Calculated properties

When C38H28N2O8 (P-1, no. 2) is calculated with r2SCAN+rVV10 shifted to the HSE06 gap, the static index of refraction (electronic only) is 1.79, the electronic dielectric constant is 3.20, the real refractive index (589 nm) is 1.85, the Δn(λ → ∞) is 0.208, the birefringence at 589 nm is 0.237 and the νd is 19.